hydroxylated m-HfO2(-111) slab with 2.3 singly coordinated and 2.3 bridge-bonded OH groups per nm² of surface, surface Hf atom (bonded to 6 O, and to N of the adsorbate; 1.7 Å below the adsorbate-free surface's top heavy atom) beside intact adsorbed NH, areal coverage of 0.76 per square nanometer
functional: HSE06 ΔSCF on r2SCAN+rVV10 geometries
remark: its lab check passed, but had no case like this; less sure for a transition metal in a compound
hafnium 4f7/2 core-electron binding energy shift (ΔCEBE) from the same level in the substrate: -0.09 eV